bare (100) face of TiN, surface Ti atom (bonded to H and 5 N; 0.1 Å below the adsorbate-free surface's top heavy atom; one of 2 alike) beside intact adsorbed SiH3Cl, coverage 0.86 per nm²; RPBE ΔSCF on r2SCAN+rVV10 geometries (remark: its lab check passed, but had no case like this; its calibration, in a metal, may not carry over; at best metastable, as a reacted form is lower); binding energy of the Ti 2p3/2 photoemission line (zero at the Fermi level, calibrated using one measured line) 454.73 eV
hydroxylated anatase TiO2(001) surface (4.7 terminal OH/nm²), surface Ti atom (bonded to 4 O, and to O of the adsorbate; 1.5 Å below the adsorbate-free surface's top heavy atom) beside reacted MeCHO (turned into C2H5O2 (with OH from the slab, on Ti)), coverage 0.78 per nm²; HSE06 ΔSCF on r2SCAN+rVV10 geometries (remark: the real surface's full reconstruction is left out; its calibration, in a metal, may not carry over; other products may be lower; less sure for a transition metal in a compound); Ti 2p3/2 BE (vs. E_vac of the adsorbate-free surface, one-point calibration to experiment) 463.34 eV
clean C54-TiSi2(001), surface Ti atom (bonded to H and 8 Si, and to Si of the adsorbate; level with the adsorbate-free surface's top heavy atom; one of 2 alike) beside reacted SiH3Cl (split into SiH3 (on Si and Ti) and Cl (on Ti)), coverage 0.64 per nm²; r2SCAN ΔSCF on r2SCAN+rVV10 geometries (remark: its lab check passed, but had no case like this; the thin slab distorts; the surface is metastable, as it has a lower form; its calibration, in a metal, may not carry over; other products may be lower); binding energy of the Ti 2p3/2 photoemission line (zero at the Fermi level, calibrated using one measured line) 453.88 eV